Computed values

Calculations on BeCdSnSiP4 (space group I-4, no. 82) with HSE06 hybrid DFT (remark: doubtful: it includes the strain energy of another functional's geometry) yield an excess enthalpy over a mechanical mixture of I-4 BeCdSn2P4 and I-4 BeCdSi2P4 of 31.34 meV/atom.